Computed values

Calculations on an O atom (neighbours Ga at 1.84 Å (which has 4 O), Zn at 2.03 Å (4 O), Ga at 2.11 Å (6 O), Zn at 2.26 Å (5 O); 2.31 Å from the defect) at interstitial H (charge 0; as H on metal; nearest metals Zn at 1.8 Å, Ga at 2.5 Å, Ga at 2.6 Å, Ga at 2.8 Å and Zn at 2.9 Å) in amorphous InGaZnO4 with r2SCAN (remark: a learned potential made the glass; the structure isn't a minimum in HSE06; this form is never the stable one in HSE06) yield a s-orbital spin population in the atom's PAW sphere of 0.004 electrons and a p spin population ρ$_p$ inside the atom's PAW sphere of 0.115 electrons.
Calculations on a Ga atom (neighbours O at 1.90, 1.91, 1.99, 2.00 and 2.07 Å; nearest metal Ga at 3.05 Å; 4.89 Å from the defect) at an O vacancy (charge +1; the missing O was bonded to 3 Ga; nearest metals Ga at 1.2 Å, Ga at 1.8 Å, Ga at 3.3 Å, Ga at 3.6 Å and Ga at 3.6 Å) in a-In-Ga-O (cation ratio In:Ga = 1:5) with HSE06 on r2SCAN geometries (remark: a learned potential made the glass; this form is never the stable one in HSE06) yield a s-orbital spin population in the atom's PAW sphere of 0.004 electrons, a p spin population ρ$_p$ inside the atom's PAW sphere of 0.003 electrons and a d-projected spin population within the atomic PAW sphere of 0.001 electrons.
Calculations on an In atom (neighbours O at 2.03, 2.03, 2.04 and 2.09 Å; nearest metal Zn at 2.91 Å; 4.6 Å from the defect) at an O vacancy (charge +1; the missing O was bonded to 2 Ga and 1 Zn; nearest metals Ga at 1.9 Å, Ga at 1.9 Å, Zn at 2.8 Å, Ga at 3.2 Å and Ga at 3.3 Å) in amorphous oxide with a metal composition of In:Ga:Zn = 1:3:2 with LAK on r2SCAN geometries (remark: a learned potential made the glass; this form is never the stable one in HSE06) yield a s-orbital spin population in the atom's PAW sphere of 0.001 electrons, a p spin population ρ$_p$ inside the atom's PAW sphere of 0.004 electrons and a d-projected spin population within the atomic PAW sphere of 0.001 electrons.
Calculations on a Zn atom (neighbours O at 1.95, 2.04, 2.10 and 2.28 Å; nearest metal Zn at 2.78 Å; 1.68 Å from the defect) at an O vacancy (charge +1; the missing O was bonded to 1 Ga and 3 Zn; nearest metals Zn at 1.7 Å, Zn at 1.7 Å, Zn at 2.5 Å, Ga at 2.8 Å and Zn at 3.1 Å) in amorphous oxide with a metal composition of In:Ga:Zn = 1:3:6 with HSE06 on r2SCAN geometries (remark: a learned potential made the glass; this form is never the stable one in HSE06) yield a s-orbital spin population in the atom's PAW sphere of 0.051 electrons, a p spin population ρ$_p$ inside the atom's PAW sphere of 0.042 electrons and a d-projected spin population within the atomic PAW sphere of 0.008 electrons.
Calculations on an In atom (neighbours O at 2.09, 2.13, 2.19, 2.29, 2.45 and 2.54 Å; nearest metal Zn at 2.98 Å; 5.24 Å from the defect) at an O vacancy (charge +1; the missing O was bonded to 1 In and 3 Zn; nearest metals In at 2.0 Å, Zn at 2.4 Å, Zn at 2.5 Å, Zn at 2.7 Å and Zn at 3.7 Å) in amorphous oxide with a metal composition of In:Ga:Zn = 5:1:6 with r2SCAN (remark: a learned potential made the glass; this form is never the stable one in HSE06) yield a s-orbital spin population in the atom's PAW sphere of 0.001 electrons, a p spin population ρ$_p$ inside the atom's PAW sphere of 0.001 electrons and a d-projected spin population within the atomic PAW sphere of 0.000 electrons.
Calculations on an In atom (neighbours O at 1.99, 2.07, 2.13 and 2.27 Å; nearest metal Ga at 3.00 Å; 2.29 Å from the defect) at an O vacancy (charge +1; the missing O was bonded to 4 In; nearest metals In at 2.2 Å, In at 2.3 Å, In at 2.3 Å, Ga at 3.3 Å and Ga at 3.6 Å) in a-In-Ga-O (cation ratio In:Ga = 1:2) with HSE06 on r2SCAN geometries (remark: a learned potential made the glass; it may ionize in a larger cell; this form is never the stable one in HSE06) yield a s-orbital spin population in the atom's PAW sphere of 0.044 electrons, a p spin population ρ$_p$ inside the atom's PAW sphere of 0.024 electrons and a d-projected spin population within the atomic PAW sphere of 0.009 electrons.
With r2SCAN, we obtain for a Zn atom (neighbours O at 1.89, 1.98 and 1.98 Å; nearest metal Ga at 2.75 Å; 1.84 Å from the defect) at an O vacancy (charge +1; the missing O was bonded to 1 In, 1 Ga and 2 Zn; nearest metals Zn at 1.8 Å, Ga at 1.9 Å, In at 2.2 Å, Zn at 2.4 Å and In at 3.4 Å) in amorphous In-Ga-Zn oxide (In:Ga:Zn = 1:1:2) (remark: a learned potential made the glass; it may ionize in a larger cell; this form is never the stable one in HSE06) a s-orbital spin population in the atom's PAW sphere of 0.011 electrons, a p spin population ρ$_p$ inside the atom's PAW sphere of 0.023 electrons and a d-projected spin population within the atomic PAW sphere of 0.019 electrons.
Calculations on an In atom (neighbours O at 2.13, 2.18, 2.19, 2.20 and 2.60 Å; nearest metal Zn at 3.06 Å; 2.04 Å from the defect) with the most spin in its sphere at an O vacancy holding one H (charge 0; as H on metal; the missing O was bonded to 2 In, 1 Ga and 1 Zn; nearest metals In at 2.0 Å, In at 2.0 Å, In at 2.6 Å, In at 3.3 Å and Ga at 3.5 Å) in amorphous oxide with a metal composition of In:Ga:Zn = 5:1:3 with HSE06 on r2SCAN geometries (remark: a learned potential made the glass; the structure isn't a minimum in HSE06; it may ionize in a larger cell; this form is never the stable one in HSE06) yield a s-orbital spin population in the atom's PAW sphere of 0.110 electrons, a p spin population ρ$_p$ inside the atom's PAW sphere of 0.045 electrons and a d-projected spin population within the atomic PAW sphere of 0.008 electrons.
Calculations on a Zn atom (neighbours O at 1.97, 1.99, 1.99 and 2.04 Å; nearest metal Ga at 2.77 Å; 5.29 Å from the defect) at an O vacancy (charge +1; the missing O was bonded to 2 Ga and 1 Zn; nearest metals Ga at 1.5 Å, Ga at 2.0 Å, Zn at 2.1 Å, Ga at 3.3 Å and Ga at 3.4 Å) in a-Ga-Zn-O (cation ratio Ga:Zn = 1:1) with LAK on r2SCAN geometries (remark: a learned potential made the glass; this form is never the stable one in HSE06) yield a s-orbital spin population in the atom's PAW sphere of 0.003 electrons, a p spin population ρ$_p$ inside the atom's PAW sphere of 0.002 electrons and a d-projected spin population within the atomic PAW sphere of 0.001 electrons.
Calculations on a Ga atom (neighbours O at 1.79, 1.81 and 1.83 Å; nearest metal Zn at 3.04 Å; 1.88 Å from the defect) at an O vacancy (charge +1; the missing O was bonded to 1 Ga and 2 Zn; nearest metals Zn at 1.7 Å, Ga at 1.9 Å, Zn at 2.5 Å, Zn at 3.4 Å and Zn at 3.4 Å) in a-Ga-Zn-O (cation ratio Ga:Zn = 1:2) with HSE06 on r2SCAN geometries (remark: a learned potential made the glass; this form is never the stable one in HSE06) yield a s-orbital spin population in the atom's PAW sphere of 0.031 electrons, a p spin population ρ$_p$ inside the atom's PAW sphere of 0.072 electrons and a d-projected spin population within the atomic PAW sphere of 0.014 electrons.
Calculations on an O atom (neighbours Ga at 1.80 Å (which has 3 O), Zn at 1.98 Å (5 O), Zn at 1.98 Å (5 O); 2.04 Å from the defect) at an O vacancy holding one H (charge 0; as H on metal; the missing O was bonded to 2 Ga and 1 Zn; nearest metals Ga at 1.6 Å, Ga at 1.8 Å, Zn at 2.1 Å, Ga at 3.2 Å and Ga at 3.3 Å) in a-Ga-Zn-O (cation ratio Ga:Zn = 2:1) with r2SCAN (remark: a learned potential made the glass; this form is never the stable one in HSE06) yield a s-orbital spin population in the atom's PAW sphere of 0.003 electrons and a p spin population ρ$_p$ inside the atom's PAW sphere of 0.070 electrons.